First-principles data

compound	system	theory	remark	result
CH₂CHC(O)CHCCHC* + O* → CHCHC(O)CHCCHC* + OH* on Ru(0001)	-	r2SCAN+rVV10//rev-vdW-DF2	not checked against measurements	reaction energy (each species adsorbed separately) 0.51 eV
the reaction CH2C(O)CHC(CH2)O* → CH2CCHC(CH2)O* + O* on Mo(111)	-	rev-vdW-DF2	not checked against measurements	reaction energy (each species adsorbed separately) -0.87 eV
non-crystalline SiO₂ with 4.1 surface OH groups per square nanometer	reaction O-H* + Ru(cymene)(chd) → O-Ru(chd)(cymene·H)* (Ru(cymene)(chd) = (1,3-cyclohexadiene)(p-cymene)ruthenium) at a full inhibitor layer of bis(dimethylamino)dimethylsilane (bound by SiMe2(NMe2)2 + H* → SiC4H12N* + C2H7N; 2.1 per nm²), simulation cell cross-section 1.45 nm²	optB88-vdW//r2SCAN+rVV10	not checked against measurements; one patch of a glass that a learned potential made; the slab has a lower form	reaction energy (from the separated reactants to the adsorbed products) 0.55 eV
Rh(cyclo-C(CHCH₃)CHCHCHCH)* → Rh* + cyclo-C(CHCH₃)CHCHCHCH* on Rh(111)	-	rev-vdW-DF2	this method puts whole depositions too far uphill	reaction energy (each species adsorbed separately) -0.01 eV